At the r2SCAN+rVV10 level, the reaction NH2* → NH* + H* (decomposition of an adsorbed fragment; the group's H moves to a surface Si atom that is two bonds from its site, and its N atom bonds to a surface Si atom that is bonded to its site) at the two atoms of one dimer (Si-NH2 and Si-H) on otherwise bare Si(001)-(2×1) (2.36 nm² supercell) (remark: this method missed its lab check on barriers; a spin crossing wasn't calculated; its electronic state is in doubt) shows an activation energy Ea of 2.12 eV and a reverse activation barrier Ea(rev) of 1.61 eV.
According to PBEsol, the band of the O-H stretch of OH bonded to three La (one mode per cell) at the reacting site after the step O-H* + O-HfCl3* → (O)2HfCl2* + HCl (earlier: HfCl4 binds at O-H and loses Cl as HCl) on hydroxylated hexagonal La2O3(0001), with 10.0 OH per nm² (1.2 nm² cell) (remark: not checked against measurements; one of several forms of this termination; the product may have lower forms; rough, from few k-points) has an infrared intensity per cell, sum of the two in-plane polarizations of 0.5 km/mol.
At the ωB97M-V//ωB97X-D3(BJ) level, the gas-phase silylation YCp3 + SiH4 → Y(SiH3)Cp2 + CpH (remark: not checked against measurements; the saddle lies below the separated products) shows an enthalpy of activation at 298 K (singlet pathway, from separated reactants) of 131.7 kJ/mol.
According to PBEsol, F diffusion along the coincidence interface of Ru(0001) with Si-terminated 3C-SiC(111) (4:3 heterointerface supercell, azimuthal angle 30°, misfit strain of 1.4% and 1.4% accommodated in SiC) (remark: the same calculation in r2SCAN missed its lab check; an idealized interface) has an energy difference between substitutional F and the most stable state of F there of 0.00 eV and an energy of interstitial F above the most favourable F configuration there of 0.89 eV.
At the r2SCAN with HSE06 band edges level, Pb_Li in ferroelectric lithium metaniobate in R3c, #161 (remark: a further charge may be stable) shows a most positive thermodynamically stable charge state of 3 e and a lowest stable defect charge state of 1 e.
At the r²SCAN level, Rh_C in tungsten monocarbide in P-6m2, #187 (remark: not checked against measurements) shows a dissolution energy of Rh with bulk Rh and diamond as reference states of 7.53 eV.
According to r²SCAN, interstitial Ge in Si-rich a-SiN:H (13 at.% H) (midgap Fermi level) (remark: not checked against measurements; the glass is a bond-switching model; no lower charge was tried) has a most stable charge state of 0.00 e.
According to r2SCAN on HSE06 geometries, the Ca_Ga–Li_i pair in β-gallium sesquioxide (charge +1, spin 1/2, on the Ga site with 6 O at a mean 2.00 Å, about C1 symmetry, nucleus: Ca with 6 O at 2.14 to 2.31 Å, part of the defect, 2.31 Å from the atom with the most spin) has a calcium-43 NQCC of -3.76 MHz and a net unpaired spin inside the atomic Voronoi polyhedron of -0.003 electrons.